First-principles data

RPBE on rescaled r2SCAN geometries run on Si3Ti5 (space group #193), Br hopping between interstitial positions (remark: not checked against measurements) finished: 3D migration energy barrier Em without zero-point correction = 6.15 eV, ZPE-corrected 3D migration barrier (ZPE from r2SCAN) = 6.14 eV